- RbI (space group P6₃/mmc), P = 1 GPa, initial structure: wurtzite: PBEsol calculated band gap E_g 3.84 eV; vs experiment: RbI (rocksalt, Fm-3m) at ambient pressure: band gap 6.1 eV